PbHgS₂ in #115 / rVV10 / computed electronic band gap: 0.34 eV
BiCa₂I in #166 / optB88-vdW / ΘD (elastic): 183.6 K
Pd3InC in Pm-3m / PBEsol / frequency of the lowest Γ-point optical mode (negative values denote imaginary frequencies): 68.43 cm⁻¹
ScRu2GeP in I4mm / PBEsol (remark: without LO-TO splitting) / highest Γ-point phonon frequency: 440 cm⁻¹